Simulation summary

Crystal	Symmetry	Case	Theory	Lattice parameter a [Å]	c-axis lattice parameter [Å]	Volumetric mass density [g/cc]	Average nearest-neighbor distance [Å]	Minimum first-shell distance around Fe [Å]	Distance from iron to the furthest atom in its first coordination sphere [Å]
PtFe2Ru	P4/mmm, #123	biaxially strained by +1% in the (001) plane	PBEsol	3.867	3.463	13.08	2.595	2.595	2.734